With r2SCAN, we obtain for Y2GaSn (Amm2) a volume-normalised absorption cross-section of a small spherical particle in water over 400–700 nm of 15 μm²/μm³ and a volume-normalised absorption cross-section of a small spherical particle in water over 700–1350 nm of 7.7 μm²/μm³.